Computed values

According to HISS+SOC, VRh₂ (No. 69) has a density of states N(E) averaged over approximately EF ± 0.4 eV of 0.770 states/eV per atom.
According to r²SCAN, Nb substituting for Sc in ScNi2In (Fm-3m) (12.5% Nb) has a length of lattice vector a of 6.213 angstrom, an average distance from the dopant site to its 8 nearest neighbors of 2.601 angstrom and a volumetric strain based on volume per atom of -0.381 %.
At the PET-OMAD-S (machine-learned potential) level, Nb₅In (No. 123) shows a shear modulus (VRH average) of 36.36 GPa, an aggregate Young's modulus Y (VRH) of 100.4 GPa, a single-crystal elastic constant C11 of 186.2 GPa, a single-crystal elastic constant C12 of 131.3 GPa, a single-crystal elastic constant C13 of 108.7 GPa and a single-crystal elastic constant C33 of 191.1 GPa.
At the GGA-PBEsol level, a (001) slab of TaV₂Si₆ (No. 21) (slab thickness = 6.4 Å) shows a surface energy σ of 2.44 J/m².
At the r²SCAN level, Sr_Rb in RbLaTl₂Br₆ (No. 146) (1 out of 4) shows a net spin magnetisation per cell of 1 Bohr magnetons and a maximum site-projected spin moment of 0.156 Bohr magnetons.
At the rev-vdW-DF2 level, neutral V_Cu (site 2 of 3) in Ca₂YCu₉ (No. 12) (36-site supercell) shows a density of states N(E) averaged over approximately EF ± 0.4 eV of 0.528 states/eV per atom.
At the HSE06 level, a (100) slab of KNa₂CrO₄ (No. 121) (slab thickness = 8.6 Å) shows a maximum site-projected spin moment of 0.851 Bohr magnetons.
According to r2SCAN+D3(BJ), Hf2Ta2TeS3Se4 (Cm) has a mean atomic volume of 23.3 Å^3/atom.
According to HSE06, neutral Fr_Tl in Fr₄TlF₅ (No. 79) (40-site supercell) has an average outward displacement of the defect's nearest neighbors of 0.416 angstrom and a greatest distance moved by any host atom of 0.416 angstrom.
At the HSE06 level, a (010) slab of Y₂PdCuAl₄ (No. 38) (slab thickness = 8.5 Å) shows a density of states N(E) averaged over approximately EF ± 0.2 eV of 0.458 states/eV per atom.
According to GGA-PBEsol, Bi_Zn in zinc metasilicate ilmenite (1 out of 8) has a calculated largest energy gap near the Fermi level of 2.899 eV and a calculated E_LUMO − E_HOMO of 0.000 eV.
According to r2SCAN-L, Os substituting for Fe in Ba3RuFe2O9 (P-3m1) (1 in 4) (remark: doubtful: it includes the strain energy of another functional's geometry) has a substitutional energy of 0.20 eV.
According to HSE06, the (10-10) surface of Y3CBi (P63/mmc) (11.7 Å film) (remark: doubtful: it includes the strain energy of another functional's geometry) has a surface energy σ of 0.50 J/m².
At the GGA-PBEsol level, a (100) slab of Cs₂SnCl₂At₂ (No. 139) (slab thickness = 11.1 Å) shows an IP of 4.90 eV.
According to r²SCAN, ScInN2 (Pmma) has a length of lattice vector a of 6.459 angstrom, a unit-cell edge length b of 3.249 angstrom, a cell length c of 9.156 angstrom, a ρ_calc of 6.492 g/cm3, a ⟨dNN⟩ of 2.251 angstrom and a shortest interatomic distance d_min of 2.203 angstrom.
According to r2SCAN+D3(BJ), a neutral F vacancy (6-fold site) in Fr3LuF6 (I4/m) (30-atom cell) (remark: doubtful) has a calculated largest energy gap near the Fermi level of 4.136 eV.